Calculated properties

## Cd4Hg2SeTe5 [P3m1], neutral Te-on-Hg antisite (next to 1 Se and 3 Te), 36-atom cell, from the pure elements
r2SCAN+SOC results
remark: doubtful: it includes the strain energy of another functional's geometry
defect formation energy: 1.73 eV

## Y3ZnGa2 [P-3m1], neutral vacancy on the Y sublattice (V(Y)) (next to 7 Ga and 1 Zn), relative to the pure elements, supercell of 36 atoms
MACE-MPA-0 (machine-learned potential) results
defect formation energy: 1.69 eV

## FeCoGa2 [P4/mmm], neutral vacancy on the Fe sublattice (V(Fe)), relative to the pure elements, supercell of 32 atoms
PBEsol results
defect formation energy: 0.35 eV

## BaZn2Al [R-3m], neutral vacancy on the Al sublattice (V(Al)), relative to the pure elements, supercell of 32 atoms
HSE06 results
remark: doubtful: it includes the strain energy of another functional's geometry
defect formation energy: 0.96 eV

## TiRu4NiAl2 [R-3m], neutral vacancy on the Ru sublattice (V(Ru)) (14-fold site), relative to the pure elements, supercell of 32 atoms
MS1 results
remark: doubtful: it includes the strain energy of another functional's geometry
defect formation energy: 2.34 eV

## Ta8Zn [I4/mmm], neutral vacancy on the Ta sublattice (V(Ta)) (next to 12 Ta and 2 Zn), 27-atom host supercell, Zn-rich regime
r2SCAN results
defect formation energy: 3.18 eV

## ordered Ge0.3125Si0.6875 [Cm], neutral vacancy on the Si sublattice (V(Si)) (site 3 of 11), 32-atom host supercell, Ge-rich regime
r2SCAN results
remark: doubtful: a label or description may not fit the structure that was computed
defect formation energy: 2.87 eV

## Ta3Ru [Pm-3n], neutral vacancy on the Ta sublattice (V(Ta)), 32-atom host supercell, Ta-rich regime
PBEsol results
defect formation energy: 3.69 eV

## In2GaTe2Se [I4mm], neutral vacancy on the Te sublattice (V(Te)) (next to 4 Ga and 2 In), relative to the pure elements, supercell of 30 atoms
HSE06 results
remark: doubtful: it includes the strain energy of another functional's geometry
defect formation energy: 0.57 eV

## Ta3V4Sn [P4/mmm], neutral vacancy on the Ta sublattice (v(Ta)) (site 3 of 3), relative to the pure elements, supercell of 32 atoms
PBEsol results
defect formation energy: 3.15 eV

## RbFeS2O8 [P-3], neutral native Fe interstitial (Fe(i)), relative to the pure elements, supercell of 36 atoms
r2SCAN+rVV10 results
remark: not the ground state; doubtful: the run may have ended in a false, metastable or unconverged electronic or spin state
defect formation energy: 1.05 eV

## Zr2SnPtSe8 [P3m1], neutral interstitial O atom (O(i)), relative to the pure elements, supercell of 36 atoms
PBEsol results
remark: doubtful: it includes the strain energy of another functional's geometry
defect formation energy: -1.93 eV

## rubidium calcium chloride (RbCaCl3) [R3c], neutral Rb antisite on the Ca site (Rb(Ca)), relative to the pure elements, supercell of 40 atoms
PBEsol results
defect formation energy: 5.00 eV

## ordered Sr0.5Ca0.5UO4 [P2/m], neutral vacancy on the U sublattice (V(U)) (site 1 of 2), relative to the pure elements, supercell of 24 atoms
PBEsol results
defect formation energy: 19.57 eV

## CaIr2SiGe [I4mm], neutral vacancy on the Ca sublattice (V(Ca)), relative to the pure elements, supercell of 25 atoms
PET-OMat-S (machine-learned potential) results
defect formation energy: 3.02 eV

## InGa4AlAs6 [Pm], neutral Ga antisite on the Al site (Ga(Al)), relative to the pure elements, supercell of 48 atoms
HSE06 results
remark: doubtful: it includes the strain energy of another functional's geometry
defect formation energy: 0.32 eV